Task: estimate the GGA-PBEsol result for Sc at the Σ13 (431)[-111] symmetric tilt grain boundary in bcc Mo (one solute atom per 1.01 nm²) (remark: the same calculation in r2SCAN missed its lab check).
Answer: solute binding energy at the most stable site relative to a substitutional site in bulk Mo, negative if bound -0.66 eV